[HSE] BaMgGa3, (100) film, about 14 Å thick, with In for the outermost Ga: calculated electronic band gap = 0.00 eV
[vdW-DF-C09] CoNiTiZn (I-4m2), (100)-oriented surface, 5.8 Å film: calculated electronic band gap = 0.00 eV
[r²SCAN] TiNbGaC (P-3m1), neutral C vacancy (next to 6 Nb), 32-atom cell: average outward displacement of the defect's nearest neighbors = 0.001 Å, maximum atomic displacement in the host lattice = 0.032 Å
[HSEsol+SOC] ScPtAg (P4/nmm), (100) surface, 8.7 Å film: calculated electronic band gap = 0.00 eV
[rVV10] ScSb3Se4Te2 (Pm), sheet, 1 layer (remark: doubtful): ionisation energy = 4.88 eV
[HSE] AlCo2NiPt2, (110)-oriented slab, about 8 Å thick, with B for the outermost Al: DOS within ~0.2 eV of EF = 0.300 states/eV per atom, spin polarization P close to the Fermi level = -28.40 %, maximum local spin moment = 2.491 μB
[GGA-PBEsol] AlHg2KS4 (I222), Hg_{Al}⁰ defect, 32-atom cell, from the pure elements: energy of formation = 3.90 eV
[r2SCAN+rVV10] ordered PtSe1.5Te0.5 (C2/m), Sb_{Pt} defect (next to 5 Se and 1 Te), 1 in 12: lattice constant a = 12.57 Å, lattice parameter b = 3.825 Å, length of lattice vector c = 12.58 Å, mean dopant-site bond length (CN = 6) = 2.769 Å, change in average atomic volume = 2.751 %
[HSE06+D3] ordered SnS1.5Te0.5 (C2/m), two-dimensional (2D) nanosheet, 2 layers: average nearest-neighbour interatomic distance = 2.619 Å, out-of-plane distance between the outermost atoms = 10.14 Å, mean interlayer distance = 6.429 Å
[HSE] NiTi2 (Fd-3m): DOS within ~0.4 eV of EF = 0.444 states/eV per atom
[GGA-PBEsol] CrW, (001)-oriented slab, about 13 Å thick ({110} on the underlying cubic axes), with Mn for the outermost Cr: DOS within ~0.2 eV of EF = 0.835 states/eV per atom, spin polarization P close to the Fermi level = -2.73 %
[r2SCAN+SOC] PdTe2 (Pnma), neutral Pd vacancy, 24-atom cell, Te-rich (remark: doubtful: it includes the strain energy of another functional's geometry): energy of formation = 0.57 eV
[GGA-PBEsol] Mo3Ti (Fm-3m), (110)-oriented surface, 4.4 Å film: calculated electronic band gap = 0.00 eV
[v2-sregTM] Ir3MoO8 (R-3), F_{O} defect (next to 3 Ir), 1 in 16: DOS within ~0.4 eV of EF = 0.381 states/eV per atom
[r2SCAN+rVV10] Co4Fe (I4/m), (110)-oriented surface, 13.2 Å film: DOS within ~0.2 eV of EF = 0.791 states/eV per atom, spin polarization P close to the Fermi level = -66.35 %, maximum local spin moment = 2.995 μB
[r²SCAN] ordered GaP0.875As0.125 (P3m1), V_{P}⁰ defect (site 6 of 7), 48-atom cell, from the pure elements (remark: doubtful): energy of formation = 3.94 eV